We ran HSE on the (V_O + V_Al) complex in theta-alumina (charge 0, spin 1/2, on the Al site with 4 O at a mean 1.77 Å and the O site with 3 Al at a mean 1.83 Å, about Cs symmetry, nucleus: Al with 4 O at 1.75 to 1.80 Å, 4.32 Å from the atom with the most spin, mean of 2 alike) (remark: the isotropic part lacks core polarization) and found that its isotropic component of the aluminum-27 hyperfine interaction is 0.60 MHz and its axial hyperfine coupling constant b of ²⁷Al with A∥ = a + 2b is 0.33 MHz.

When orthorhombic Cu7Cd4As (Pnnm) (r²SCAN geometry, c < a < b setting) is calculated with r²SCAN+SOC, the vF (Fermi-surface average) is 6.32 ×10⁵ m/s.

We ran rev-vdW-DF2//r²SCAN+rVV10 on the removal of one surface atom as IrF6(g) on F adsorbed on clean Ir(111), coverage 11.8 nm⁻² (0.76 nm² slab cell) (remark: not checked against measurements; an upper bound) and found that its E_removal (easiest site found, any ligands from the surface) is 5.57 eV.

When the transition state of the gas-phase silylation WF6 + SiH4 → W(SiH3)F5 + HF (singlet path) is calculated with ωB97X-D3(BJ), the bond-breaking W···F distance is 2.14 Å, the MBO of the breaking W–F bond is 0.52, the bond-breaking H···Si distance is 1.81 Å, the MBO of the breaking H–Si bond is 0.31, the distance between the W and Si atoms of the bond being made is 2.79 Å and the Mayer bond order of the forming W-Si bond is 0.65.

We ran ωB97M-V//ωB97X-D3(BJ) on gaseous TeH(NMe2) (name: (dimethylamido)hydridotellurium) and found that its weight of Te-centered 5p orbitals in the fragmented anion's excess-electron orbital is 96 % and its RMS orbital radius r_rms of the additional electron in the fragmented negative ion is 1.8 Å.

When the reaction Al(N(CH3)2)Cl* → AlCl* + N(CH3)2* on Al-terminated RuAl(100) is calculated with RPBE//rev-vdW-DF2, the activation barrier relative to the adsorbed reactant is 1.07 eV.

When Y_i in silicon (charge 0, spin 3/2, about Td symmetry, nucleus: Si with 4 Si at 2.30 to 2.50 Å and 1 Y at 2.57 Å, 2.57 Å from the atom with the most spin, mean of 4 alike) is calculated with DD-PBE0 on HSE06 geometries (remark: the ground state is unsure; probably depends on the cell's size), the spin density integrated over the atom's Voronoi cell is 0.063 electrons.

When an In atom (with a share of the trapped electrons; neighbours O at 2.10, 2.12, 2.21, 2.30 and 2.40 Å; nearest metal In at 2.80 Å; 2.69 Å from the defect) at interstitial H (charge -1; as a hydroxyl; nearest metals In at 2.7 Å, In at 2.7 Å, In at 2.7 Å, In at 2.8 Å and In at 2.9 Å) in a-InGaO (In:Ga = 3:1) is calculated with HSE06 on r²SCAN geometries (remark: such values missed their lab check, which had only other elements; a learned potential made the glass; it may ionize in a larger cell; metals trap two of the electrons, and in HSE06 such forms are almost never as stable as charge +1; the sign means little, as η is near 1), the ¹¹⁵In C_Q is 249 MHz and the quadrupole asymmetry parameter η is 0.93.

We ran r²SCAN-D4/SMD//B3LYP-D4 on the aqueous cleavage of the Hf-O bond of Hf(OH)3-OTi(OH)3 (a cluster model of doped or mixed HfO2) by OH⁻ (3 extra explicit H2O, [etchant] = 1 M, hydrolysis pathway) (remark: this method missed its lab check; includes the metal's uptake of water; the metal may hold too few waters; forms with a further bridge, which can be much lower, were left out) and found that its Gibbs free energy of the reactant complex relative to the separated reactants at 25 °C is -91.8 kJ/mol, its Gibbs energy of activation Δ‡G from separated reactants (hafnium–oxygen bond cleavage, T = 25 °C) is -27.7 kJ/mol and its relative free energy of the product complex (PC) at 25 °C, with the sum of the isolated reactants set to zero is -55.4 kJ/mol.

When Ag on Ru's site in hcp Ru (P63/mmc) is calculated with RPBE (remark: the same calculation in PBEsol missed its lab check), the Ω_rel is 3.4 Å3, the dE_f/dε for biaxial strain in the (001) plane, tension positive is -70 meV/% and the dE_f/dε (uniaxial stress ∥ [100], tensile ε > 0) is -26 meV/%.

When CHCHCHCCHCHC(ads) → CCHCHCCHCHC(ads) + H(ads) on the Rh(211) surface is calculated with harmonic transition-state theory on r²SCAN+rVV10//rev-vdW-DF2 (remark: the same calculation in rev-vdW-DF2 missed its lab check on barriers; the slab's lower magnetic state isn't used), the log10 of the forward rate constant in s⁻¹ at 200 °C is 12.6, the log10 of the forward rate constant in s⁻¹ at 300 °C is 12.8, the log10 of the forward rate constant in s⁻¹ at 400 °C is 12.9 and the log₁₀(k_−1/s⁻¹), reverse step, per site with θ = 1 for each reacting adsorbate, T = 300 °C is 6.8.

When a 5-atom Ag cluster on Cu(100) (lowest form found, unreacted with the surface) is calculated with r²SCAN+rVV10 (remark: this method missed its lab check; a larger cell may hold a lower, longer shape), the energy gain per atom on clustering of isolated adatoms (positive if clustering is favourable) is 0.21 eV, the binding energy of one atom to the rest of the adsorbed cluster, relative to an isolated adatom (positive if bound) is 0.24 eV, the ΔE per atom relative to bulk metal is 0.13 eV, the cohesive energy per atom of the adsorbed cluster, including its bonding to the surface, vs. free atoms (positive = bound) is 3.05 eV and the splitting energy into 3-atom + 2-atom adsorbed clusters is 0.32 eV.

We ran LAK on r²SCAN geometries on an O atom (bonded to 2 Ga and 1 Zn at 1.85 to 1.94 Å) in a-InGaZnO4 (pristine structure from quench run 5) (remark: such values missed their lab check; a learned potential made the glass) and found that its ¹⁷O NMR quadrupolar coupling parameter C_Q is 4.90 MHz.

We ran PBEsol on HSE06 geometries on the mean line of the regular Si atoms inside the amorphous SiO2 on the channel's upper face in a stack of HfO2/SiO2 on Si(001) (model 2) (remark: one small model of the interface; the frozen core made Si's shifts 12% too large in test molecules) and found that its standard deviation of the site-resolved initial-state Si 2p XPS shifts is 0.23 eV.

When orthorhombic gallium (Cmcm) (r2SCAN-optimized geometry with lattice parameters a < c < b) is calculated with HSE06 + Boltzmann transport with a constant mean free path (remark: the same calculation in r2SCAN missed its lab check; the lattice has imaginary phonons at 295 K in one or more functionals; the mean Hall coefficient's sign depends on the scattering that is assumed), the initial slope dρ_H/dB of the ordinary Hall resistivity for B ∥ a at 295 K (negative if electron-like) is 0.017 ×10⁻¹⁰ m³/C, the weak-field ordinary Hall coefficient at 295 K with the magnetic field along the b axis is 0.106 ×10⁻¹⁰ m³/C, the low-field ordinary RH (295 K, H ∥ c) is -0.383 ×10⁻¹⁰ m³/C and the orientationally averaged weak-field ordinary Hall coefficient at 295 K is -0.087 ×10⁻¹⁰ m³/C.

When the gas-phase reaction Ru(CO)4(SMe2) → Ru(CO)3(SMe2) + CO is calculated with ωB97M(2)//PBE0-D3(BJ) (remark: this method missed its lab check), the bond-breaking enthalpy at 298 K is 122.0 kJ/mol.

We ran HSE on interstitial F in alpha-quartz SiO2 (P3221) (charge 0, spin 1/2, about C1 symmetry, nucleus: O with 2 Si at 1.68 to 2.04 Å, with the most spin) and found that its isotropic ¹⁷O hyperfine constant A_iso is -51.4 MHz, its A_dip(¹⁷O) (A∥ = A_iso + 2A_dip) is -126 MHz, its electric quadrupole interaction constant eQV_zz/h of O-17 is -12.8 MHz, its η is 0.66, its spin density integrated over the atom's Voronoi cell is 0.813 electrons and its s-orbital spin population in the atom's PAW sphere is 0.012 electrons.

When gas-phase negative ion formation via e⁻ + InCl2(NH3) → InCl(NH3) + Cl⁻ is calculated with B2GP-PLYP-D3(BJ)//ωB97X-D3(BJ) (remark: not checked against measurements), the reaction threshold energy from thermochemistry at 0 K is -1.32 eV.

When C_O in monoclinic hafnium oxide (charge -1, spin 1/2, on the O site with 4 Hf at a mean 2.20 Å, about C1 symmetry, nucleus: C with 4 Hf at 2.15 to 2.27 Å, part of the defect and with the most spin) is calculated with HSE (remark: this charge is never the stable one), the principal ¹³C hyperfine coupling constant of smallest magnitude is -35.1 MHz, the intermediate-magnitude principal value of the ¹³C hyperfine tensor is -36.6 MHz, the principal ¹³C hyperfine coupling constant of largest magnitude is 140 MHz and the core polarisation term of the ¹³C isotropic HFCC is -67.5 MHz.

We ran GGA-PBEsol on La,Ge-codoped polar orthorhombic (Pca2_1) ZrO2 with La on 6.25% and Ge on 3.12% of the cation sites and compensating vacancies on 1.56% of the O sites (cell and ions relaxed to zero stress, single Zr29La2GeO63 SQS cell, single-domain state, 1 along the long axis, 3 along P measured from the fluorite phase) (remark: not checked against measurements) and found that its elastic modulus C44 is 59 GPa, its elastic modulus C55 is 54 GPa and its elastic modulus C66 is 83 GPa.

We ran r²SCAN+rVV10 on the reaction Si-N + H2 → Si-H + H-N of one molecule with one Si-N bond in a-SiOCN (11 at.% H, Si40O40N18C10H14 supercell) (at one 1.75 Å bond picked for a low product, with the attacked Si bonded to 2 O and 2 N, and the leaving N to 3 Si at angles of 125° and 126° to the bond, with the molecule beside it, before it reacts) (remark: the glass is a bond-switching model) and found that its internuclear distance r between the attacked silicon and the leaving nitrogen is 1.75 Å, its Si–H distance (attacked atom to the molecule's attacking atom) is 4.06 Å, its distance d(H–H) between the molecule's attacking atom and the atom being transferred is 0.75 Å and its distance between the leaving-group nitrogen and the transferring hydrogen is 3.33 Å.

We ran one-shot HSE06 on r²SCAN+rVV10 orbitals and geometries on a slab model of the orthorhombic Pca21 Hf0.5Zr0.5O2 (111) surface (free-standing, 5 cation layers) (polarized along c, alternating planes of hafnium and zirconium, 4 oxygen per 45 Å² of each face exchanged for 2 fluorine apiece) (remark: not checked against measurements; the k-mesh can miss a band edge) and found that its ionization potential E_vac − E_VBM at the positively polarized surface is 9.47 eV, its ionisation energy at the polarisation's negative face is 10.16 eV, its electron affinity of the positive polar surface is 4.04 eV, its electron affinity χ of the negatively poled surface is 4.73 eV and its calculated bandgap energy (counting any surface states) is 5.44 eV.

We ran r²SCAN-D4//ωB97X-D3(BJ) on the gas-phase dissociative ionization e⁻ + Ta(O)Me → TaO⁺ + CH3 + 2 e⁻ (remark: not checked against measurements) and found that its reaction threshold energy from thermochemistry at 0 K is 10.50 eV.

We ran r²SCAN+rVV10//rev-vdW-DF2 on the surface reaction MoOCl4_ads → MoCl4_ads + O_ads on Mo(321) with 10.8 × 10¹⁴ cm⁻² of preadsorbed H (slab cell with a surface area of 1.11 nm²) (remark: the same calculation in rev-vdW-DF2 missed its lab check on clean surfaces' barriers; the barrier may be too high, as the path starts above the reactants' lowest state; the layer rearranges into a higher form than its reference, and a lower one may exist; the clean surface's value is doubtful; further bonds break past the saddle) and found that its ΔEa,app (covered − clean), with gas-phase reference states is 1.86 eV.

When the reaction CH3O* → HCHO* + H* on Co/Si-terminated CoSi(100) is calculated with rev-vdW-DF2 (remark: not checked against measurements), the reaction energy at infinite separation of the adsorbed species is 0.52 eV.

When interstitial Cl in amorphous In-Ga-Zn oxide (In:Ga:Zn = 2:1:1) (at a site where it rests at charge -1 as a chloride ion, with Cl bonded to In at 2.58 Å, In at 2.65 Å, Fermi level at the conduction band minimum, against ½Cl2) is calculated with HSE (remark: a learned potential made the glass; not checked against measurements; one site in one model), the charged-state formation energy (q = -1) is -1.62 eV.

We ran r²SCAN+rVV10//rev-vdW-DF2 on CH3C(O)NCH adsorbed on the Ni(111) surface (remark: the same calculation in rev-vdW-DF2 missed its lab check) and found that its ΔE_form (ref. CH4(g), NH3(g), H2O(g), H2(g)) is 3.64 eV.

When the aqueous-phase ligand substitution [Zn(H2O)6]²⁺ + C3H6NO2⁻ → [Zn(C3H6NO2)(H2O)4]⁺ + 2 H2O (ligand, in any protonation state: L-alaninate) is calculated with LC-ωPBE-D3(BJ)/SMD//B3LYP-D4 with no outer waters (remark: the same calculation in ωB97M-V/SMD missed its lab check; the method's mean absolute error on like measurements is 8.8 log units), the log K for binding at 25 °C is 14.4.

We ran r²SCAN on a single H2O inserted into amorphous In-Ga-Zn oxide (1:1:2 cation ratio) as an intact molecule or an OH pair (charge 0, as two hydroxyls, with O bonded to Ga at 1.88 Å, In at 2.18 Å, and O bonded to Zn at 1.99 Å, Ga at 2.06 Å, Zn at 2.09 Å) (remark: a learned potential made the glass) and found that its highest defect-mode frequency in the harmonic, fixed-host approximation is 3312 cm^-1 and its mean Bader charge on those oxygen atoms is -1.30 e.

We ran rev-vdW-DF2//r²SCAN+rVV10 on methoxo(methyl)bis(methylcyclopentadienyl)hafnium adsorbed on a full inhibitor layer of acetic acid (bound by AcOH → C2H3O2* + ½ H2; 7.4 per nm²), less one molecule per cell, on bare W(110) slab (in-plane cell area 1.48 nm²) (remark: not checked against measurements) and found that its molecular adsorption energy, E(surface + molecule) − E(surface) − E(molecule) is -0.46 eV.

We ran optB88-vdW//r²SCAN+rVV10 on the reaction Ru(EtCp)2 → Ru(EtCp)* + EtCp* (Ru(EtCp)2 = bis(ethylcyclopentadienyl)ruthenium) at a full inhibitor layer of aniline (bound by aniline → C6H6N* + ½ H2; 2.0 per nm²), less one molecule per cell, on bare Co(0001) slab (in-plane cell area 1.47 nm²) (remark: not checked against measurements; from a constrained structure, not a true saddle; the top may be a constrained point on the way into the layer) and found that its ΔE‡ relative to the separated reactants is -0.45 eV, its barrier height measured from the adsorbed state is 0.74 eV and its ETS(inhibited) − ETS(uninhibited), each at its best site is 0.00 eV.

We ran PBE0-D3(BJ)//ωB97X-D3(BJ) on gaseous GaHF2 (name: difluorohydridogallium) and found that its vertical IP is 13.00 eV.